Simulation summary

Formula	Space group	Functional	Modulus of rigidity (G) [GPa]	Elastic modulus (E) [GPa]
HfTa2Te6	#12	r²SCAN+rVV10	21	52
Y2PSe	I41/amd	r²SCAN	58	142